DFT results

## HfPdAl (110) in F-43m, #216, film thickness 4.3 Å
DFT (LDA) results
density of states within about 0.2 eV of the Fermi level: 1.248 states/eV per atom

## ScInN2, (010)-oriented film, thickness ≈ 9 Å
LAK results
ionization potential: 4.28 eV

## MnP-type NiGe (001), film thickness 11.7 Å
PET-OMat-S (machine-learned potential) results
surface energy: 1.24 J/m²

## BaSnS2 (010) in P21/c, #14, film thickness 11.9 Å
DFT (LDA) results
electron affinity: 2.23 eV

## Ti5C2N3 in C2/m, #12, vanadium incorporated on the Ti sublattice (next to 4 C and 2 N), on 1 of 15 sublattice sites
DFT-r2SCAN results
density of states within about 0.4 eV of the Fermi level: 0.328 states/eV per atom

## Ga2AlP2As (11-20) in P3m1, #156, film thickness 7.9 Å
DFT-PBE results
electron affinity: 4.10 eV

## ScYAlN3 in Cc
DFT-PBE results
density: 4.038 g/cm³
mean distance to the nearest neighbour: 1.999 Å
lattice constant a: 10.80 Å
lattice constant b: 6.112 Å
lattice constant c: 5.057 Å
β of the conventional cell: 90.02 °

## MgGeO3 in C2/m, (100) surface, 10.7 Å film
SevenNet-l3i5+D3(BJ) (machine-learned potential) results
surface energy: 1.02 J/m²

## HfMoCN (11-20) in P3m1, #156, film thickness 4.5 Å
DFT-PBE results
mean distance to the nearest neighbour: 2.084 Å
distance between the film's outermost nuclei: 3.053 Å
shortest distance between two atoms: 2.022 Å

## Pt4GeSi in C2/m, #12, V_Si^× center, simulation box of 24 atoms
DFT-r2SCAN results
density of states within about 0.4 eV of the Fermi level: 0.320 states/eV per atom

## Cd2AlCr3S8 in R-3m, #166
r2SCAN+rVV10 results
transverse speed of sound in a polycrystal: 2.913 km/s
elastic Debye temperature: 363.2 K

## Heusler MnRh2Sn (110) in Fm-3m, #225, film thickness 4.4 Å
DFT-PBEsol results
surface energy: 1.65 J/m²

## wurtzite AlP (11-20), film thickness 11.6 Å
HSE06@PBE results
theoretical smallest direct gap: 2.557 eV
experiment: bulk AlP (zincblende, F-43m): smallest direct gap = 3.63 eV (4 K, optical)

## monoclinic Li2CO3 (001), film thickness 11.2 Å
DFT-PBEsol results
ionization potential: 6.11 eV

## wurtzite AlN in P63mc, (11-20) surface, 9.4 Å film
DFT-HSE06 results
electron affinity: 2.51 eV
experiment: AlN (P63mc): electron affinity = 1.9 eV

## Mg2CdZnO4 in P4mm, (110) surface, 8.9 Å film
MACE-MPA-0 (machine-learned potential) results
surface energy: 0.54 J/m²